Computed values

crystal; symmetry; system; method; remark; result
rhombohedral CaLaTi2O6 (calcium lanthanum titanium oxide); R32, rhombohedral; Ca_La^{0} defect, supercell of 40 atoms; OFR2; -; density of electronic states g(E) within roughly 0.4 eV on either side of the Fermi level 0.255 states/eV per atom
cubic VCrMnSi (vanadium chromium manganese silicide); F-43m, cubic; (110) facet, film 4.0 angstroms in thickness; GGA-PBEsol; doubtful; γ_surf 2.74 J/m²
GaAl2BAs4; R3m; neutral Al vacancy (site 1 of 2), 32-atom cell; r²SCAN; doubtful: the moment doesn't fit the electron count, so bands are partly filled on this k-mesh; theoretical gap between the highest occupied and lowest unoccupied levels 0.000 eV
tetragonal Ga2CdGeN4; I-42m, tetragonal; -; HSE; -; directionally averaged hole effective mass (harmonic mean) 0.437 m_0